NiCsO<sub>2</sub> (space group P1, #1)
functional: r2SCAN+U
computed electronic band gap: 1.6 eV

Ti<sub>3</sub>Sc<sub>2</sub>YB<sub>12</sub> (space group P6mm, #183)
functional: DFT (r2SCAN)
density ρ: 4.37 g/cm³
E<sub>hull</sub> (compound itself excluded from the hull): 15 meV per atom
cohesive energy: 6.52 eV atom⁻¹
N(E<sub>F</sub>): 0.24 per eV per atom

LuCuO2 (space group Pnma), (010) surface
functional: DFT (r2SCAN)
ionization energy: 4.9 eV

TaHfMgN<sub>3</sub> (space group P6<sub>3</sub>mc, #186), (10-10) slab
functional: DFT (r2SCAN)
E<sub>vac</sub> − E<sub>F</sub>: 3.1 eV

In<sub>2</sub>GeS (space group Pna2<sub>1</sub>, #33), (120) slab
functional: DFT (r2SCAN)
surface energy σ: 0.5 J/m2

ZnNiLuSi<sub>2</sub> (space group I-4m2, #119)
functional: DFT (r2SCAN)
net magnetization: 0.0 μB per atom

W<sub>2</sub>ZnO<sub>6</sub> (space group P2<sub>1</sub>/c, #14)
functional: DFT (r2SCAN)
E<sub>form</sub>: -2.1 eV atom⁻¹

NbPaO<sub>5</sub> (space group C2/m, #12)
functional: DFT (r2SCAN)
bulk modulus B: 154 GPa